DFT results

At the PBE level, In3GaP2As2 (Cm, #8) (+2% biaxial strain in the (001) plane) shows a ΔE vs. the undeformed cell of 6.065 meV atom⁻¹ and an avg. in-plane stress (+ = tension) of 1.840 GPa.